Calculated properties

manganese iridium selenide (Mn3Ir2Se8) in No. 12 by PBEsol (remark: not the ground state) => density of states N(E) averaged over approximately E_F ± 0.4 eV 0.446 states/eV per atom, spin polarization P close to the Fermi level -3.77 %, maximum site-projected spin moment 4.205 μ_B
lead(IV) sulfide in No. 58, (010) slab, 10.5 Å film by MS2 (remark: doubtful: it includes the strain energy of another functional's geometry) => surface energy γ 0.20 J m-2
Cu4In4TeSe3S4 in P1 by PET-OMat-S+D3(BJ) (machine-learned potential) => E_f -0.40 eV/atom
Mn5Ga6 intermetallic in No. 71, (001) slab, 17.7 Å film by MACE-MPA-0 (machine-learned potential) => surface energy γ 1.16 J m-2
cadmium zinc telluride (Cd3ZnTe4) in No. 6, neutral Cd_Zn, 32-atom cell by N12 => calculated widest band gap in the vicinity of the Fermi level 0.706 eV, calculated E_LUMO − E_HOMO 0.706 eV
TlIn2N3O6 in No. 5 by r2SCAN => mass density 4.987 g/cm^3, mean nearest-neighbour distance 1.634 angstrom, unit-cell edge length a 9.487 angstrom, lattice parameter b 5.564 angstrom, length of lattice vector c 7.218 angstrom, cell angle beta (conventional cell) 90.53 degrees
IrPd5 in P-6m2, Ag substituting for Pd (site 2 of 3), 1 in 45 by r2SCAN => unit-cell edge length a 2.747 angstrom, length of lattice vector c 13.65 angstrom, average distance from the dopant site to its 12 nearest neighbors 2.783 angstrom, volumetric strain based on volume per atom 0.233 %
ZrGe2N4 in No. 9 by PBEsol (remark: doubtful: two programs disagree under PBEsol) => E_f -0.57 eV/atom
InGaAl3P5 in Imm2, (010) surface, 7.8 Å film by SCAN+rVV10 => conduction band minimum below the vacuum level 4.20 eV
Janus SnSSe, ultrathin sheet, 2 layers by r2SCAN+D3(BJ) => energy of cleavage 0.31 J m-2
Mg4Au5Cu intermetallic in No. 123, Mn_Mg (14-fold site), 12.5% Mn by PBEsol => density of states N(E) averaged over approximately E_F ± 0.4 eV 0.307 states/eV per atom, spin polarization P close to the Fermi level -11.38 %, total spin moment m_s of the cell 4.019 μ_B, maximum site-projected spin moment 3.908 μ_B
InSbGeTe4 in No. 160, ultrathin sheet, 1 layer by r2SCAN+rVV10 => energy of cleavage 0.33 J m-2
lead tin selenide (Pb3Sn2Se5), thin (010)-oriented layer, about 9 Å thick ({100} on the underlying cubic axes), with Zn for the outermost Sn by PBEsol => mean nearest-neighbour distance 2.834 angstrom, geometric thickness (center to center of the outermost atoms) 6.028 angstrom, d_NN between a substituted site and the rest of the film 2.585 angstrom
L12 Ag3In, Lu_Ag, 1 in 24 by r2SCAN (remark: doubtful) => density of states N(E) averaged over approximately E_F ± 0.4 eV 0.319 states/eV per atom
Cd3ZnS3Te in P3m1, Mn substituting for Zn, 1 in 4 by PBEsol (remark: doubtful: the moment doesn't fit the electron count, so bands are partly filled on this k-mesh) => total spin moment m_s of the cell 4.899 μ_B, maximum site-projected spin moment 4.217 μ_B
Ag2TeI6 in No. 162 by rVV10 (remark: doubtful) => hole effective mass (harmonic mean over directions) 0.726 m₀
scandium niobium arsenide (ScNbAs) in No. 129, Ti_Sc, 1 in 8 by r2SCAN+rVV10 => substitutional energy 0.74 eV
K4Bi3SbS4Se4 in Cm by PBEsol => CBM effective mass 0.21 m₀
zirconium titanium nitride (ZrTi2N) in No. 65, Hf_Ti, 1 in 18 by HSE06 => density of states N(E) averaged over approximately E_F ± 0.4 eV 0.363 states/eV per atom
yttrium scandium telluride (YScTe) in No. 129, (100) slab, 8.4 Å film by PBEsol => surface energy γ 1.01 J m-2
YSc2RhAl3Si2 in No. 38, neutral V_Rh, 36-atom cell, from the pure elements by HSE06 (remark: doubtful: it includes the strain energy of another functional's geometry) => formation energy 4.30 eV
MnIn2GeO6 in No. 146, Ga_Mn, 1 in 4 by PBEsol (remark: doubtful: the moment doesn't fit the electron count, so bands are partly filled on this k-mesh) => density of states N(E) averaged over approximately E_F ± 0.4 eV 0.040 states/eV per atom, spin polarization P close to the Fermi level -12.25 %, total spin moment m_s of the cell 14.94 μ_B, maximum site-projected spin moment 4.144 μ_B
IrPdZnSn intermetallic in No. 119, neutral V_Ir, 32-atom cell, from the pure elements by LDA (remark: doubtful: it includes the strain energy of another functional's geometry) => formation energy 0.89 eV
Y3Pt2Ni intermetallic in No. 11, Sc_Y (next to 1 Ni and 6 Pt), 1 in 12 by r2SCAN => substitutional energy 0.17 eV
TiCo2Si, (110) film, about 8 Å thick, with Fe for the outermost Co by PBEsol (remark: doubtful) => density of states N(E) averaged over approximately E_F ± 0.2 eV 0.769 states/eV per atom
FeRh3Al2 intermetallic in No. 123 by PBEsol+DMFT => max. long-lived d moment (PM state) 2.961 μ_B, largest instantaneous d-shell magnetic moment 3.088 μ_B
LaPdCuSn2 intermetallic in No. 129 by r2SCAN+rVV10 => calculated energy gap 0.00 eV
barium palladium germanide (BaPd2Ge) in No. 194, neutral V_Pd, 32-atom cell by PBEsol => density of states N(E) averaged over approximately E_F ± 0.4 eV 0.570 states/eV per atom
Zr2Ni2Ag intermetallic in No. 127 by r2SCAN+rVV10 => density of states N(E) averaged over approximately E_F ± 0.2 eV 0.715 states/eV per atom
Ti3C2Si in No. 194 by HISS => density of states N(E) averaged over approximately E_F ± 0.4 eV 0.246 states/eV per atom
strontium lead telluride (SrPb2Te3) in No. 164 by SOGGA => atomic volume 34.0 Å3/atom
Sc3Ir2Cu in P4/mmm, (110) surface, 8.9 Å film by HSE06 => calculated energy gap 0.00 eV